Computed values

Q: What does PET-OMAD-S (machine-learned potential) give for B5AlN3Sb3 (Pm, monoclinic)?
A: The V/N is 14.9 Å³ per atom.

Task: estimate the PET-OMat-S (machine-learned potential) result for the vanadium tungsten oxide VWO5 (Amm2, orthorhombic).
Answer: V/N 13.3 Å³ per atom

Task: estimate the GGA-PBE result for Ge5Sn3 (P3m1, trigonal).
Answer: V/N 28.4 Å³ per atom

Task: estimate the GGA-PBEsol result for InAlPSb (P3m1, trigonal).
Answer: V/N 27.2 Å³ per atom